Calculated properties

Crystal & Space group & Case & Method & Result \\
\hline
Nb & Im$\bar{3}$m & As replacing Nb at the peak of the γ-surface path for a 1/2[1$\bar{1}$1] displacement on (110) & r²SCAN & arsenic Bader net charge at the nearest site to the fault plane -1.30 e; shortest interatomic distance from As at the site adjacent to the fault plane (closest site) 2.749 Å; net atomic charge of As from Bader analysis, far from the fault -1.26 e; nearest-neighbor distance of As far from the fault 2.851 Å; ΔV$_{rel}$ at a site remote from the fault plane -3.8 Å3 \\
alpha-quartz SiO$_2$ & - & aluminum–arsenic complex (Al$_{\mathrm{Si}}$–As$_{\mathrm{Si}}$), charge 0, atom: As with 4 O at 1.64 to 1.70 Å, part of the defect & r²SCAN & ground-state partial charge on arsenic from Bader analysis 2.81 e \\
Ge & - & arsenic–hydrogen complex (As$_{\mathrm{Ge}}$–H$_{\mathrm{i}}$), at the measured lattice, charge 0, atom: As with 4 Ge at 2.47 to 3.05 Å, part of the defect & r²SCAN & ground-state partial charge on arsenic from Bader analysis -0.37 e \\
zinc-blende GaAs & F-43m & vacancy of As next to a vacancy of Ga, charge -2, atom: As with 3 Ga at 2.41 to 2.42 Å, 2.2 Å from the defect & r²SCAN & ground-state partial charge on arsenic from Bader analysis -0.54 e; Δq$_{Bader}$(As) relative to the pristine bulk 0.13 e \\